First-principles data

diamond-cubic germanium, $\mathrm{Ru_{i}}$ defect by hybrid DFT (HSE06) (remark: a lower state may be missing; this method missed its lab check) -> max. stable charge state q 1 e, q$_{min}$ (lowest stable charge state) -1 e
α-cristobalite SiO$_2$(101) with 4.9 single Si-OH groups per nm², reaction O-Ru(EtCp)* + H2O → O-Ru(OH)* + EtCpH (co-reactant's ligand exchange; following O-H* + Ru(EtCp)(dmpd) → O-Ru(EtCp)* + Hdmpd; the grafted Ru is bonded to one O and one OH of the surface; dmpd = 2,4-dimethylpentadienyl), 1.63 nm² surface cell by ωB97M-V//r²SCAN+rVV10 (remark: not checked against measurements) -> E$_{ads}$ before reaction (negative = bound) -0.87 eV, E(separated products) − E(separated reactants) 3.02 eV, reaction energy from separated reactants to separated products, best site found 2.62 eV, E(adsorbed products) − E(separated reactants), before desorption 0.31 eV, energy required to desorb the gaseous product 2.71 eV
NH$_2$/θ-TaN(0001) with a full monolayer of NH on the next-layer N positions, coverage 1.12 per nm², reacted: NH3 (with H from the surface, unbound) by vdW-DF2 (remark: not checked against measurements; an idealized termination; other products may be lower) -> E$_{ads}$ for reactive adsorption from the gas phase (negative if exothermic) -1.82 eV
interstitial hydrogen in amorphous In$_2$O$_3$, average over samples by HISS + transition-state theory with r²SCAN prefactors (remark: a learned potential made the glass; the activation energy is too high, to judge by measurements) -> log10(D [cm²/s]) (q = +1, T = 100 °C) -19.1, log10(D [cm²/s]) (q = +1, T = 200 °C) -15.3, log10(D [cm²/s]) (q = +1, T = 300 °C) -12.9, log10(D [cm²/s]) (q = +1, T = 400 °C) -11.2
Si$_2$N$_2$O on Si(001), Si dangling bond (backed by three Si, a centre of the Pb family) near the interface, 0.8 Å into the Si from interface 1, total charge +1, reaction: among the atoms of Si-H + H in a bond of the channel, a step that breaks Si-H and forms Si-Si and H-H by DFT (r2SCAN) (remark: one path at one site in one model; a more direct path may be much lower; the same calculation in HSE06 missed its lab check) -> forward reaction barrier 1.17 eV, barrier height for the reverse reaction 0.53 eV
(50-52) twin in WC-type MoP by DFT-PBEsol (remark: not checked against measurements; a lower structure may exist; the cut leaves faces that lie above the crystal's plain ones; may depend on the cell's size) -> work of separation 3.78 J m-2
Re(0001) with 3.8 Cl per nm² on its terrace, etch step *ReCl + *Cl → ReCl2(g) (the Re is an adatom, and takes Cl from the terrace), 1.05 nm² cell by rev-vdW-DF2//r²SCAN+rVV10 (remark: not checked against measurements; the open-shell product is less sure) -> reaction energy to the separated products 6.17 eV, E$_{des}$(product) 6.18 eV, energy cost of releasing the gaseous product from its lowest adsorbed form found 6.25 eV
the gas-phase abstraction Pt(CH3)2(CO)2 + H → Pt(CH2)(CH3)(CO)2 + H2 by r²SCAN-D4//ωB97X-D3(BJ) (remark: the same calculation in ωB97M-V missed its lab check on activation energies) -> enthalpy of activation at 298 K (doublet pathway, from separated reactants) -0.9 kJ mol⁻¹